{"compound": "SrAl2SnO6", "space_group": "R3", "method": "MACE-MPA-0 (machine-learned potential)", "lowest ω_opt(Γ) (< 0 if imaginary) [cm^-1]": 136.9}
{"compound": "tantalum pentoxide", "space_group": "Cmmm", "system": "+2% biaxial strain in the (100) plane, other dimensions held", "method": "PET-OMAD-S (machine-learned potential)", "E_strained − E_unstrained [meV per atom]": 18.64, "average in-plane stress (tensile positive) [GPa]": 10.39}